When the reaction CH3C(O)O* + O* → CH2C(O)O* + OH* on Co(0001) is calculated with r2SCAN+rVV10//rev-vdW-DF2 (remark: not checked against measurements), the reaction energy (each species adsorbed separately) is 0.36 eV.
We ran ωB97M-V/SMD//B3LYP-D4 on the aqueous-phase peroxyacetic acid oxidation of the Si-H bond in a Si(GeH₃)₃-H cluster representing SiGe (3 further explicit waters, etchant at 1 mol/L, one-step oxidation) (remark: this method missed its lab check) and found that its Gibbs energy of the reactant complex relative to the separated reactants (25 °C) is 19.4 kJ/mol and its Gibbs energy of the product complex relative to the separated reactants (25 °C) is -384.9 kJ/mol.
We ran HISS on interstitial H in amorphous InGaZnO4 (cooled at 270 K/ps) (remark: a learned potential made the glass; not checked against measurements; in r2SCAN it would probably ionise first at some sites) and found that its standard deviation over sites of the lowest single-hop barrier (charge -1, H moves among the metals) is 0.37 eV.
We ran r2SCAN+rVV10 on the reaction O-H* + MoCl5 → O-MoCl4* + HCl at a full inhibitor layer of acetic acid (bound by AcOH + OH* → C2H3O2* + H2O; 5.4 per nm²) on non-crystalline Al₂O₃ with 7.2 surface OH groups per square nanometer (1.11 nm² cell) (remark: not checked against measurements; a product has no bond to the surface, and might desorb; a surface atom is drawn up, over an unknown barrier; one patch of a glass that a learned potential made; other bonds change too; the reference layer relaxed to a lower form; the slab has a lower form) and found that its reaction energy (from the separated reactants to the adsorbed products) is 0.59 eV and its reaction energy (from the separated reactants to the separated products) is 0.97 eV.